Formula	Symmetry	System	Functional	Remark	Result
amorphous InGaZnO4 with 6.9 OH per nm²	-	inhibitor layer of butanethiol (bound by BuSH + OH* → C4H9S* + H2O), 1.16 nm² cell	optB88-vdW//r²SCAN+rVV10	r2SCAN+rVV10 missed its lab check on layers' densities and losses; one patch of a glass that a learned potential made; the slab has a lower form	differential adsorption reaction energy per molecule, 5.2 → 6 molecules/nm² (negative = exothermic) 0.08 eV
Al3Sc	Pm-3m	W migration by the vacancy mechanism, on Al's site, paired with a vacancy of Al	r²SCAN	not checked against measurements; activation energies built on it missed their lab check	migration barrier in all three dimensions 2.33 eV; E_saddle,max (solute hops) − E_min (solute–vacancy pair) 2.33 eV
loss of OH from Lu(OH)2 to give Lu(OH) in the gas phase	-	-	PBE0-D3(BJ)//ωB97X-D3(BJ)	not checked against measurements	0 K bond dissociation energy 4.50 eV
amorphous In-Zn mixed oxide with a molar In-to-Zn ratio of 5:1	-	In atom (bonded to 6 O; to 5 O without the defect; 2.32 Å from the defect) at an O vacancy (charge +2; the missing O was bonded to 4 In; nearest metals In at 2.1 Å, In at 2.2 Å, In at 2.3 Å, In at 2.3 Å and In at 3.4 Å)	r²SCAN	not checked against measurements; a learned potential made the glass; includes a lasting rearrangement of the glass; without the cell's charged background, about 0.2 eV higher per unit of positive charge; with the core hole its sign may differ	initial-state chemical shift of the In 1s binding energy from its mean in the defect-free film 0.20 eV; In 1s binding energy shift in the initial-state approximation, relative to the same atom without the defect 0.34 eV
isolated slab with 8 metal-atom layers built from bulk ferroelectric Pca21 Hf0.5Zr0.5O2 in the (011) orientation	-	bare slab with optimized in-plane lattice, c as the polar axis, Hf planes alternating with Zr planes, areas and positive/negative faces defined as cut	r²SCAN+rVV10	not checked against measurements; the film left that phase as it relaxed, and what it became depends on the search	avg. O bond length (O CN = 3, positive polar face) 2.13 Å; average net atomic charge (Bader) of oxygen with 3 cation neighbors at the polarization's positive face -1.31 e
clean TiN(100)	-	MoO2Cl2 adsorbed on a full inhibitor layer of 3-hexyne (bound by hexyne → C6H9* + ½ H2; 2.8 per nm²), A = 1.78 nm², P = 10 Pa	transition-state theory on r²SCAN+rVV10	not checked against measurements; its electronic state is in doubt; with estimated vibrations	log10(θ) at adsorption-desorption equilibrium for the intact molecule, 400 °C, reactions ignored 0.0
the reaction EtCpH* → (EtCp)* + H* on Ni-terminated δ-Ni2Si(100) (axes b < a < c)	-	EtCpH: 1-ethylcyclopentadiene	harmonic transition-state theory on rev-vdW-DF2	this method missed its lab check on barriers	decadic logarithm of the forward rate coefficient in s⁻¹ at 200 °C 6.2; decadic logarithm of the forward rate coefficient in s⁻¹ at 300 °C 7.5; decadic logarithm of the forward rate coefficient in s⁻¹ at 400 °C 8.4; log10 of the site-normalized backward rate constant in s⁻¹ at unit coverages, 300 °C 7.8; log10 of the reaction probability per incident gas molecule at 300 °C 0.0
monoclinic ZrO2	P21/c	Cl on O's site next to Ge on Zr's site, charge +1, on the O site with 3 Zr at 2.05 to 2.16 Å	r²SCAN	such values missed their lab check, which had only other elements	initial-state Zr 3d core-level shift ΔE_B with respect to the perfect crystal for the atom at 3.2 Å from the defect centre 0.19 eV; initial-state Zr 3d core-level shift ΔE_B with respect to the perfect crystal for the atom at 3.3 Å from the defect centre 0.08 eV; initial-state Zr 3d core-level shift ΔE_B with respect to the perfect crystal for the atom at 3.5 Å from the defect centre 0.23 eV